According to N12, VNi₆Bi in P4/mmm, #123 (-3% biaxial strain in (001), no Poisson relaxation) (remark: doubtful: the average over energy may be far from the value at the Fermi level itself, and can even change the other way) has an electronic density of states near the Fermi level (within about 0.2 eV) of 0.750 states/eV per atom. According to DFT (r2SCAN), YTiAu2Ge2 in P3m1 has a ΔH_f of -0.63 eV/atom.